| Crystal | Functional | Remark | Result |
|---|---|---|---|
| TiV/Al$_{2}$O$_{3}$ | r2SCAN | a learned potential made the glass; this method failed a lab check: effective work function on HfO₂ | WF_eff 3.68 eV |
| Mo$_{3}$Au/SiO$_{2}$ | r2SCAN | a learned potential made the glass | WF_eff 4.23 eV; separated-electrode WF 4.38 eV; unrelaxed W$_{ad}$ 0.632 J m-2 |
| CoIr on amorphous SiO2 | r2SCAN | a learned potential made the glass | WF_eff 4.78 eV; separated-electrode WF 4.95 eV; unrelaxed W$_{ad}$ 0.878 J m-2 |
| Ir$_{3}$Sr/HfO$_{2}$ | r2SCAN | a learned potential made the glass; this method failed a lab check: effective work function on HfO₂ | WF_eff 3.59 eV |
| Pt3Sc on amorphous Al2O3 | r2SCAN | a learned potential made the glass; this method failed a lab check: effective work function on HfO₂ | WF_eff 4.64 eV |
| BiPt on amorphous SiO2 | r2SCAN | a learned potential made the glass | WF_eff 3.89 eV; separated-electrode WF 3.87 eV; unrelaxed W$_{ad}$ 0.033 J m-2 |
| Nb$_{3}$Mo/Al$_{2}$O$_{3}$ | r2SCAN | a learned potential made the glass; this method failed a lab check: effective work function on HfO₂ | WF_eff 3.83 eV |
| HfSr on amorphous Al2O3 | r2SCAN | a learned potential made the glass; this method failed a lab check: effective work function on HfO₂ | WF_eff 3.27 eV |
| Ag$_{3}$Ga/Al$_{2}$O$_{3}$ | r2SCAN | a learned potential made the glass; this method failed a lab check: effective work function on HfO₂ | WF_eff 4.03 eV |
| HfTi on amorphous HfO2 | r2SCAN | a learned potential made the glass; this method failed a lab check: effective work function on HfO₂ | WF_eff 3.56 eV |
| Ru$_{3}$Rh/HfSiO$_{4}$ | r2SCAN | a learned potential made the glass; this method failed a lab check: effective work function on HfO₂ | WF_eff 4.78 eV |
| RhSb on amorphous SiO2 | r2SCAN | a learned potential made the glass | WF_eff 4.47 eV; separated-electrode WF 4.54 eV; unrelaxed W$_{ad}$ 0.036 J m-2 |